Calculated properties

an isolated pair of neutral Ge and Re atoms, lowest electronic state found, spin-unrestricted by scalar-relativistic r²SCAN => difference between the numbers of majority- and minority-spin electrons at 0.8 Å 1, difference between the numbers of majority- and minority-spin electrons at 0.9 Å 1, difference between the numbers of majority- and minority-spin electrons at 1 Å 1, difference between the numbers of majority- and minority-spin electrons at 1.1 Å 1, difference between the numbers of majority- and minority-spin electrons at 1.2 Å 1, difference between the numbers of majority- and minority-spin electrons at 1.3 Å 3
free pair of neutral oxygen and tantalum atoms, lowest unrestricted SCF solution located by scalar-relativistic CCSD(T) (remark: unlike r2SCAN's) => difference between the numbers of majority- and minority-spin electrons at 0.8 Å 3
free pair of neutral tellurium and osmium atoms, lowest unrestricted SCF solution located by scalar-relativistic ωB97M-V (remark: unlike r2SCAN's) => difference between the numbers of majority- and minority-spin electrons at 0.6 Å 2, difference between the numbers of majority- and minority-spin electrons at 2 Å 4
free pair of neutral manganese and barium atoms, lowest unrestricted SCF solution located by scalar-relativistic r²SCAN => difference between the numbers of majority- and minority-spin electrons at 0.3 Å 1, difference between the numbers of majority- and minority-spin electrons at 0.35 Å 3, difference between the numbers of majority- and minority-spin electrons at 0.45 Å 1, difference between the numbers of majority- and minority-spin electrons at 0.5 Å 1, difference between the numbers of majority- and minority-spin electrons at 0.6 Å 1, difference between the numbers of majority- and minority-spin electrons at 0.7 Å 1
free pair of neutral neon and platinum atoms, lowest unrestricted SCF solution located by scalar-relativistic LDA (remark: unlike r2SCAN's) => difference between the numbers of majority- and minority-spin electrons at 2 Å 0.00
an isolated pair of neutral C and I atoms, lowest electronic state found, spin-unrestricted by scalar-relativistic MP2 (remark: unlike r2SCAN's) => difference between the numbers of majority- and minority-spin electrons at 1 Å 1
free pair of neutral indium and iridium atoms, lowest unrestricted SCF solution located by scalar-relativistic ωB97M-V (remark: unlike r2SCAN's) => difference between the numbers of majority- and minority-spin electrons at 0.45 Å 2
free pair of neutral krypton and tungsten atoms, lowest unrestricted SCF solution located by scalar-relativistic r²SCAN => difference between the numbers of majority- and minority-spin electrons at 0.35 Å 2, difference between the numbers of majority- and minority-spin electrons at 0.4 Å 2, difference between the numbers of majority- and minority-spin electrons at 0.45 Å 2, difference between the numbers of majority- and minority-spin electrons at 0.5 Å 2, difference between the numbers of majority- and minority-spin electrons at 0.6 Å 2, difference between the numbers of majority- and minority-spin electrons at 0.7 Å 2
an isolated pair of neutral Ar and Cd atoms, lowest electronic state found, spin-unrestricted by scalar-relativistic CCSD(T) (remark: unlike r2SCAN's) => difference between the numbers of majority- and minority-spin electrons at 0.4 Å 2, difference between the numbers of majority- and minority-spin electrons at 0.6 Å 0.00
free pair of neutral potassium and iodine atoms, lowest unrestricted SCF solution located by scalar-relativistic PBE0 (remark: unlike r2SCAN's) => difference between the numbers of majority- and minority-spin electrons at 1.3 Å 0.00
free pair of neutral beryllium and argon atoms, lowest unrestricted SCF solution located by scalar-relativistic CCSD(T) (remark: unlike r2SCAN's) => difference between the numbers of majority- and minority-spin electrons at 0.7 Å 0.00
free pair of neutral magnesium and calcium atoms, lowest unrestricted SCF solution located by scalar-relativistic r²SCAN => difference between the numbers of majority- and minority-spin electrons at 0.45 Å 2, difference between the numbers of majority- and minority-spin electrons at 0.5 Å 2, difference between the numbers of majority- and minority-spin electrons at 0.6 Å 2, difference between the numbers of majority- and minority-spin electrons at 0.7 Å 2, difference between the numbers of majority- and minority-spin electrons at 1.1 Å 2, difference between the numbers of majority- and minority-spin electrons at 1.2 Å 2
free pair of neutral magnesium and zirconium atoms, lowest unrestricted SCF solution located by scalar-relativistic Hartree-Fock (remark: unlike r2SCAN's) => difference between the numbers of majority- and minority-spin electrons at 1.6 Å 4
free pair of neutral silicon and iridium atoms, lowest unrestricted SCF solution located by scalar-relativistic r²SCAN => difference between the numbers of majority- and minority-spin electrons at 0.25 Å 1, difference between the numbers of majority- and minority-spin electrons at 0.3 Å 3, difference between the numbers of majority- and minority-spin electrons at 0.35 Å 3, difference between the numbers of majority- and minority-spin electrons at 0.4 Å 1, difference between the numbers of majority- and minority-spin electrons at 0.45 Å 1, difference between the numbers of majority- and minority-spin electrons at 0.5 Å 1
free pair of neutral iodine and iridium atoms, lowest unrestricted SCF solution located by scalar-relativistic r²SCAN => difference between the numbers of majority- and minority-spin electrons at 0.4 Å 2, difference between the numbers of majority- and minority-spin electrons at 0.45 Å 0.00, difference between the numbers of majority- and minority-spin electrons at 0.5 Å 0.00, difference between the numbers of majority- and minority-spin electrons at 0.6 Å 2, difference between the numbers of majority- and minority-spin electrons at 0.7 Å 0.00, difference between the numbers of majority- and minority-spin electrons at 0.8 Å 0.00
free pair of neutral selenium and iridium atoms, lowest unrestricted SCF solution located by scalar-relativistic Hartree-Fock (remark: unlike r2SCAN's) => difference between the numbers of majority- and minority-spin electrons at 1.2 Å 3, difference between the numbers of majority- and minority-spin electrons at 1.8 Å 3
free pair of neutral scandium and rhenium atoms, lowest unrestricted SCF solution located by scalar-relativistic CCSD(T) (remark: unlike r2SCAN's) => difference between the numbers of majority- and minority-spin electrons at 2 Å 0.00
free pair of neutral magnesium and technetium atoms, lowest unrestricted SCF solution located by scalar-relativistic r²SCAN => difference between the numbers of majority- and minority-spin electrons at 1.3 Å 1, difference between the numbers of majority- and minority-spin electrons at 1.4 Å 3, difference between the numbers of majority- and minority-spin electrons at 1.5 Å 3, difference between the numbers of majority- and minority-spin electrons at 1.6 Å 3, difference between the numbers of majority- and minority-spin electrons at 1.8 Å 3, difference between the numbers of majority- and minority-spin electrons at 2.4 Å 5
free pair of neutral chromium and cesium atoms, lowest unrestricted SCF solution located by scalar-relativistic CCSD(T) (remark: unlike r2SCAN's) => difference between the numbers of majority- and minority-spin electrons at 1.6 Å 5
free pair of neutral lithium and boron atoms, lowest unrestricted SCF solution located by scalar-relativistic r²SCAN => difference between the numbers of majority- and minority-spin electrons at 0.25 Å 2, difference between the numbers of majority- and minority-spin electrons at 0.3 Å 2, difference between the numbers of majority- and minority-spin electrons at 0.35 Å 2, difference between the numbers of majority- and minority-spin electrons at 0.4 Å 2, difference between the numbers of majority- and minority-spin electrons at 0.45 Å 2, difference between the numbers of majority- and minority-spin electrons at 0.5 Å 2
free pair of neutral sulfur and molybdenum atoms, lowest unrestricted SCF solution located by scalar-relativistic r²SCAN => difference between the numbers of majority- and minority-spin electrons at 1.1 Å 0.00, difference between the numbers of majority- and minority-spin electrons at 1.2 Å 2, difference between the numbers of majority- and minority-spin electrons at 1.3 Å 2, difference between the numbers of majority- and minority-spin electrons at 1.8 Å 4, difference between the numbers of majority- and minority-spin electrons at 2 Å 4
free pair of neutral rhenium and bismuth atoms, lowest unrestricted SCF solution located by scalar-relativistic Hartree-Fock (remark: unlike r2SCAN's) => difference between the numbers of majority- and minority-spin electrons at 2.2 Å 4, difference between the numbers of majority- and minority-spin electrons at 2.4 Å 4
an isolated pair of neutral Fe and Rh atoms, lowest electronic state found, spin-unrestricted by scalar-relativistic CCSD(T) (remark: unlike r2SCAN's) => difference between the numbers of majority- and minority-spin electrons at 0.9 Å 1, difference between the numbers of majority- and minority-spin electrons at 1.4 Å 1
an isolated pair of neutral O and I atoms, lowest electronic state found, spin-unrestricted by scalar-relativistic r²SCAN => difference between the numbers of majority- and minority-spin electrons at 0.2 Å 1, difference between the numbers of majority- and minority-spin electrons at 0.25 Å 1, difference between the numbers of majority- and minority-spin electrons at 0.3 Å 1, difference between the numbers of majority- and minority-spin electrons at 0.35 Å 1, difference between the numbers of majority- and minority-spin electrons at 0.4 Å 1, difference between the numbers of majority- and minority-spin electrons at 0.45 Å 1